Calculated properties

Compound & Space group & Method & Remark & Compression modulus [GPa] \\
\hline
Ba2OsCoO6 & Fm-3m & PBEsol & not the ground state & 153 \\